Calculated properties

[r2SCAN] wurtzite GaN (P63mc), vacancy of Ga next to interstitial H, charge -2, Cs symmetry, atom: the defect's H, with 1 N as neighbours: H...N separation to the closest acceptor toward which the N-H bond is directed = 2.54 Å, D···A distance (N–H···N, nearest acceptor faced by the bond) = 3.3 Å, N–H···N bond angle for the closest acceptor that N–H points towards = 130 degrees
[r2SCAN] wurtzite AlN (P63mc), vacancy of Al next to interstitial H, charge -2, Cs symmetry, atom: the defect's H, with 1 N as neighbours: H...N separation to the closest acceptor toward which the N-H bond is directed = 2.53 Å, D···A distance (N–H···N, nearest acceptor faced by the bond) = 3.3 Å, N–H···N bond angle for the closest acceptor that N–H points towards = 130 degrees
[r2SCAN] β-trisilicon tetranitride, O-H pair (O_i–H_i), charge +1, C1 symmetry, atom: the defect's H, with 1 O as neighbours: H···A distance (A = nearest acceptor faced by O–H, here N) = 2.04 Å, D···A distance (O–H···N, nearest acceptor faced by the bond) = 2.71 Å, O-H···N angle to the nearest acceptor that the O-H bond points toward = 124 degrees
[r2SCAN] h-BN (P63/mmc), vacancy of B next to interstitial H, at the measured lattice, charge -2, C1 symmetry, atom: the defect's H, with 1 N as neighbours (remark: the structure may be metastable in r2SCAN): H...N separation to the closest acceptor toward which the N-H bond is directed = 1.66 Å, D···A distance (N–H···N, nearest acceptor faced by the bond) = 2.6 Å, N–H···N bond angle for the closest acceptor that N–H points towards = 144 degrees